Computed values

bare AlN (10$\bar{1}$0) substrate, surface Al atom (bonded to 3 N, and to C of the adsorbate; level with the adsorbate-free surface's top heavy atom) beside reacted AlEt3 (split into C4H10Al (on Al and N) and C2H5 (on Al)), coverage 1.08 per nm²; HSE06 ΔSCF on r²SCAN+rVV10 geometries (remark: its lab check passed, but had no case like this; other products may be lower); Al 2p3/2 core-level shift with respect to the substrate line 0.92 eV